Calculated properties

rock-salt GaN (Fm-3m)
functional: vdW-DF3-opt2
ΔE relative to the WZ phase: 467.9 meV/atom

AlN (No. 194)
functional: N12
ΔE relative to the WZ phase: 271.0 meV/atom

BeS (No. 225)
functional: rVV10
ΔE relative to the WZ phase: 608.4 meV/atom

NiAs-type MgSe
functional: PBEsol+D4
ΔE relative to the WZ phase: -71.39 meV/atom